Computed values

| Formula | Space group | Method | Energy of mixing from K2TlI3 and Rb2TlI3 in the Immm structure [meV/atom] |
|---|---|---|---|
| Tl2Rb3KI6 | C2, #5 | DFT (LDA) | 0.820 |